DFT results

the cesium tin lead iodide Cs₄Sn₃PbI₁₂ (Pm) was studied in PBE, where its hole mass (harmonic mean over directions) equals 2.840 m_e and its energy of mixing from CsPbI3 and CsSnI3 in the Pnma structure equals 0.103 meV/atom.

Within PBE, the neutral Ti vacancy (site 1 of 2) in ordered Hf₀.₂Ti₀.₈N (C2/m) (30-site supercell) is found to have a mean outward shift of the defect site's first shell of neighbours of 0.077 Å and a largest shift of a host atom of 0.143 Å.

A neutral Se vacancy in a sheet of Ge2SSe (32-atom cell) was studied in r2SCAN (remark: doubtful), where its ionization energy equals 4.69 eV.

Within r2SCAN+D3(BJ), ordered Hf₀.₅Zr₀.₅Se₂ (C2/m) is found to have a lattice constant a of 13.98 Å, a lattice constant b of 3.767 Å, a lattice constant c of 6.519 Å, a density of 6.406 g/cm³, a mean distance to the nearest neighbour of 2.667 Å and a β of the conventional cell of 117.8 °.